Within transition-state theory on HSE06-D3(BJ)//r2SCAN+rVV10, the reaction [C5H9O2]* + Mo(CO)6 → [C5H9O2]Mo(CO)5* + CO at a full inhibitor layer of pivalic acid (bound by tBuCOOH + NH2* → C5H9O2* + NH3; 3.4 per nm²), less one molecule per cell, on amorphous Si₃N₄ with 4.3×10¹⁴ cm⁻² NH₂ and 4.3×10¹⁴ cm⁻² NH (1.16 nm² cell, gas at 10 Pa) (remark: not checked against measurements; its edge-sharing tetrahedra may be unusually reactive; one patch of a glass that a learned potential made; the slab has a lower form; with estimated vibrations) is found to have a log10 of the net rate per site in s⁻¹, ignoring competing reactions (150 °C) of -9.9, a log10 of the net rate per site in s⁻¹, ignoring competing reactions (250 °C) of -8.0 and a log10 of the net rate per site in s⁻¹, ignoring competing reactions (350 °C) of -6.7.
The reaction [C4H7O]* + Ru(EtCp)2 → EtCp* + [C4H7O]Ru(EtCp)* (Ru(EtCp)2 = bis(ethylcyclopentadienyl)ruthenium) at a full inhibitor layer of butanal (bound by butanal → C4H7O* + ½ H2; 5.6 per nm²) on TiN(100) (clean surface) (1.78 nm² cell, gas at 10 Pa) was studied in transition-state theory on r2SCAN+rVV10 (remark: not checked against measurements; a structure isn't fully relaxed; from a constrained structure, not a true saddle; the final products' energy is unknown; with estimated vibrations), where its log10 of the net rate per site in s⁻¹, ignoring competing reactions (150 °C) equals -82.0, its log10 of the net rate per site in s⁻¹, ignoring competing reactions (250 °C) equals -66.5 and its log10 of the net rate per site in s⁻¹, ignoring competing reactions (350 °C) equals -56.0.
Within transition-state theory on ωB97M-V//r2SCAN+rVV10, the reaction O-[C5H15N2Si]* + HfCl4 → O-HfCl3* + [C5H15N2Si]Cl at a full inhibitor layer of tris(dimethylamino)(methyl)silane (bound by SiMe(NMe2)3 + H* → SiC5H15N2* + C2H7N; 1.4 per nm²), less one molecule per cell, on amorphous SiO₂ with 4.1 OH/nm² (1.45 nm² cell, gas at 10 Pa) (remark: not checked against measurements; one patch of a glass that a learned potential made; the slab has a lower form; with estimated vibrations) is found to have a log10 of the net rate per site in s⁻¹, ignoring competing reactions (150 °C) of -9.0, a log10 of the net rate per site in s⁻¹, ignoring competing reactions (250 °C) of -4.8 and a log10 of the net rate per site in s⁻¹, ignoring competing reactions (350 °C) of -3.0.
The reaction Ru(tmm)(CO)3 → Ru(tmm)(CO)2* + CO* (Ru(tmm)(CO)3 = tricarbonyl(trimethylenemethane)ruthenium) at a full inhibitor layer of isopropanol (bound by iPrOH → C3H7O* + ½ H2; 3.8 per nm²) on bare (0001) face of ruthenium (1.57 nm² cell, gas at 10 Pa) was studied in transition-state theory on r2SCAN+rVV10 (remark: not checked against measurements; from a constrained structure, not a true saddle; the inhibitors move aside, over an unknown barrier; the rate leaves out the wait in a deeper state, so may be far too fast; the top may be a constrained point on the way into the layer; with estimated vibrations), where its log10 of the net rate per site in s⁻¹, ignoring competing reactions (150 °C) equals -7.1, its log10 of the net rate per site in s⁻¹, ignoring competing reactions (250 °C) equals -5.9 and its log10 of the net rate per site in s⁻¹, ignoring competing reactions (350 °C) equals -5.0.
The reaction SiH2Cl2 → SiH2Cl* + Cl* (opening one of the surface's Si-Ge bonds) on Si0.5Ge0.5(100)-(2×1), with one Cl on each dimer atom (1.22 nm² cell, gas at 10 Pa) was studied in transition-state theory on rev-vdW-DF2//r2SCAN+rVV10 (remark: this method missed its lab check on sticking probabilities; a lower path may exist; one random arrangement of the alloy; the product can fall back, so it assumes a further step that takes 1 s; with estimated vibrations), where its log10 of the net rate per site in s⁻¹, ignoring competing reactions (150 °C) equals -27.0, its log10 of the net rate per site in s⁻¹, ignoring competing reactions (250 °C) equals -24.3, its log10 of the net rate per site in s⁻¹, ignoring competing reactions (350 °C) equals -22.5 and its log10 of the net rate per site in s⁻¹, ignoring competing reactions (450 °C) equals -21.2.
The reaction O-H* + Mo(C6H6)2 → O-Mo(C6H6)(C6H6·H)* on amorphous HfO2 with 6.7 OH per nm² (1.19 nm² cell, gas at 10 Pa) was studied in transition-state theory on r2SCAN+rVV10 (remark: this method missed its lab check on sticking probabilities; a lower path may exist; a structure isn't fully relaxed; one patch of a glass that a learned potential made; the product can fall back, so it assumes a further step that takes 1 s; with estimated vibrations), where its log10 of the net rate per site in s⁻¹, ignoring competing reactions (150 °C) equals -11.8, its log10 of the net rate per site in s⁻¹, ignoring competing reactions (250 °C) equals -11.7, its log10 of the net rate per site in s⁻¹, ignoring competing reactions (350 °C) equals -11.8 and its log10 of the net rate per site in s⁻¹, ignoring competing reactions (450 °C) equals -12.0.
The reaction O-H* + MoF6 → O-MoF5* + HF at a full inhibitor layer of butylphosphonic acid (bound by BuPO3H2 + OH* → PC4H10O3* + H2O; 5.4 per nm²), less one molecule per cell, on amorphous Al₂O₃ with 7.2 OH/nm² (1.11 nm² cell, gas at 10 Pa) was studied in transition-state theory on HSE06-D3(BJ)//r2SCAN+rVV10 (remark: not checked against measurements; one patch of a glass that a learned potential made; the reference layer relaxed to a lower form; the slab has a lower form; with estimated vibrations), where its log10 of the net rate per site in s⁻¹, ignoring competing reactions (250 °C) equals -5.8, its log10 of the net rate per site in s⁻¹, ignoring competing reactions (400 °C) equals -4.9 and its log10 of the net rate per site in s⁻¹, ignoring competing reactions (550 °C) equals -4.3.
Within transition-state theory on rev-vdW-DF2//r2SCAN+rVV10, the reaction MoF6 → MoF5* + F* at a full inhibitor layer of acetic acid (bound by AcOH → C2H3O2* + ½ H2; 7.4 per nm²), less one molecule per cell, on bare (110) face of tungsten (1.48 nm² cell, gas at 10 Pa) (remark: not checked against measurements; a product has no bond to the surface, and might desorb; each molecule is taken to wait as the bound ion; the adsorbed precursor is ionized, so this holds only at about one per cell; the product can fall back, so it assumes a further step that takes 1 s; with estimated vibrations) is found to have a log10 of the net rate per site in s⁻¹, ignoring competing reactions (250 °C) of -1.5, a log10 of the net rate per site in s⁻¹, ignoring competing reactions (400 °C) of 0.0 and a log10 of the net rate per site in s⁻¹, ignoring competing reactions (550 °C) of -2.1.
Within transition-state theory on rev-vdW-DF2//r2SCAN+rVV10, the reaction Ru(tmm)(CO)3 → Ru(tmm)(CO)2* + CO* (Ru(tmm)(CO)3 = tricarbonyl(trimethylenemethane)ruthenium) at a full inhibitor layer of iodoethane (bound by EtI → C2H5* + I*; 2.7 per nm²), less one molecule per cell, on bare (111) face of copper (1.48 nm² cell, gas at 10 Pa) (remark: not checked against measurements; the inhibitors move aside, over an unknown barrier; the product can fall back, so it assumes a further step that takes 1 s; with estimated vibrations) is found to have a log10 of the net rate per site in s⁻¹, ignoring competing reactions (150 °C) of -6.3, a log10 of the net rate per site in s⁻¹, ignoring competing reactions (250 °C) of -7.6 and a log10 of the net rate per site in s⁻¹, ignoring competing reactions (350 °C) of -8.5.
Within transition-state theory on optB88-vdW//r2SCAN+rVV10, the reaction MoO2Cl2 → MoO2Cl* + Cl* at a full inhibitor layer of 1-hexyne (bound by BuCCH → C6H9* + ½ H2; 5.9 per nm²), less one molecule per cell, on bare (110) face of molybdenum (1.54 nm² cell, gas at 10 Pa) (remark: not checked against measurements; from a constrained structure, not a true saddle; the rate leaves out the wait in a deeper state, so may be far too fast; the top may be a constrained point on the way into the layer; with estimated vibrations) is found to have a log10 of the net rate per site in s⁻¹, ignoring competing reactions (250 °C) of 0.3, a log10 of the net rate per site in s⁻¹, ignoring competing reactions (400 °C) of 0.1 and a log10 of the net rate per site in s⁻¹, ignoring competing reactions (550 °C) of 0.1.
The reaction O-H* + MoO2Cl2 → O-MoO2Cl* + HCl at a full inhibitor layer of bis(dimethylamino)dimethylsilane (bound by SiMe2(NMe2)2 + H* → SiC4H12N* + C2H7N; 3.1 per nm²) on amorphous Ta₂O₅ with 4.7 OH/nm² (1.27 nm² cell, gas at 10 Pa) was studied in transition-state theory on rev-vdW-DF2//r2SCAN+rVV10 (remark: not checked against measurements; an unconfirmed saddle; one patch of a glass that a learned potential made; the separated products may be too high; the slab has a lower form; with estimated vibrations), where its log10 of the net rate per site in s⁻¹, ignoring competing reactions (250 °C) equals -8.6, its log10 of the net rate per site in s⁻¹, ignoring competing reactions (400 °C) equals -6.9 and its log10 of the net rate per site in s⁻¹, ignoring competing reactions (550 °C) equals -5.8.
The reaction [C4H10O3P]H* + Hf(NMe2)4 → [C4H10O3P]Hf(NMe2)3* + HNMe2 (Hf(NMe2)4 = tetrakis(dimethylamido)hafnium) at a full inhibitor layer of butylphosphonic acid (bound by BuPO3H2 + OH* → PC4H10O3* + H2O; 4.5 per nm²), less one molecule per cell, on hydroxylated m-ZrO₂(-111) with 4.5 × 10¹⁴ bridging OH/cm² (1.33 nm² cell, gas at 10 Pa) was studied in transition-state theory on ωB97M-V//r2SCAN+rVV10 (remark: not checked against measurements; a chelated product may be lower; from a constrained structure, not a true saddle; the reference layer relaxed to a lower form; the top may be a constrained point on the way into the layer; with estimated vibrations), where its log10 of the net rate per site in s⁻¹, ignoring competing reactions (150 °C) equals 1.4, its log10 of the net rate per site in s⁻¹, ignoring competing reactions (250 °C) equals -0.4 and its log10 of the net rate per site in s⁻¹, ignoring competing reactions (350 °C) equals -1.7.